Calculations on orthorhombic CsF$_7$LuY (space group Amm2) with r2SCAN+D3(BJ) yield a computed bandgap energy of 6.99 eV. Calculations on trigonal Cd$_3$MgS$_3$Se (space group P3m1) with MVS yield a computed bandgap energy of 2.26 eV.